r2SCAN with the gap of HSE06, with independent particles gives orthorhombic SrCaSn in Pnma a film's extinction coefficient k at 633 nm of 2.82 and a film's refractive index n at 633 nm of 4.73.

r2SCAN+rVV10 with the gap of HSE06, with independent particles gives Na2Bi4O7 in C2/c a film's extinction coefficient k at 633 nm of 0.00 and a film's refractive index n at 633 nm of 2.15.

r2SCAN+rVV10 with the gap of HSE06, with independent particles gives tetragonal Cd3BeS4 in I-42m a film's extinction coefficient k at 633 nm of 0.00 and a film's refractive index n at 633 nm of 2.40.

r2SCAN+rVV10 with the gap of HSE06, with independent particles gives trigonal Rb2Tl4O7 in P-31m a film's extinction coefficient k at 633 nm of 0.37 and a film's refractive index n at 633 nm of 2.53.

r2SCAN with the gap of HSE06, with independent particles gives triclinic TiSn4O10 in P-1 a film's extinction coefficient k at 633 nm of 0.00 and a film's refractive index n at 633 nm of 2.07.